Computed values

When Ti3TaCo12 (space group R-3m) (+1.2% biaxial strain in the (0001) plane) is calculated with EAM (force field), the energy relative to the unstrained cell is 3.515 meV/atom and the mean in-plane stress, positive in tension is 3.630 GPa.

When MnCoIn (space group F$\bar{4}$3m, No. 216) is calculated with PBEsol, the formation energy is 0.79 eV per atom.

When Cs$_2$TiCl$_3$Br$_3$ (space group R3m, No. 160) (at 3 GPa) is calculated with PBE, the volume is 28.3 Å³ per atom.

We ran PBE on a sheet of TiSnS4 (+2% biaxial strain in its plane) and found that its energy relative to the unstrained cell is 6.603 meV/atom and its mean in-plane stress, positive in tension is 1.488 N/m.